Calculated properties

tetragonal SnO₂ (P42/mnm) doped with 5.7×10²⁰ cm⁻³ Bi (2.08% of the Sn sites), neutral dopants in a periodic supercell, undoped r2SCAN lattice parameters, without SOC
functional: DFT-r2SCAN
remark: not checked against measurements; its carriers are neither clearly free nor bound
calculated mean energy of the majority-spin Bi s level in the gap (above the valence band edge): 1.38 eV
calculated bottom of the majority-spin Bi s level in the gap (above the valence band edge): 1.34 eV
calculated top of the majority-spin Bi s level in the gap (above the valence band edge): 1.41 eV
filling of the majority-spin Bi s level in the gap: 96 %
share on Bi of the majority-spin Bi s level in the gap: 30 %

P63mc 4H-SiC with 2.08% Bi occupancy of the Si sublattice (1.0×10²¹ cm⁻³), dopants: neutral and periodic, site: quasi-cubic, neighbors: 4 C, lattice: undoped r2SCAN, site symmetry: 3m, SOC: off
functional: TASK on r2SCAN geometries
remark: not checked against measurements; another form is close in energy, and other methods may prefer it
calculated mean energy of the majority-spin Bi s level in the gap (above the valence band edge): 2.77 eV
calculated bottom of the majority-spin Bi s level in the gap (above the valence band edge): 2.29 eV
calculated top of the majority-spin Bi s level in the gap (above the valence band edge): 2.98 eV
filling of the majority-spin Bi s level in the gap: 62 %
share on Bi of the majority-spin Bi s level in the gap: 31 %